Task: estimate the hybrid DFT (HSE06) result for B27 TiSi (under biaxial strain of +1% in the (001) plane, other dimensions fixed) (remark: without LO-TO splitting).
Answer: top optical phonon 455 cm⁻¹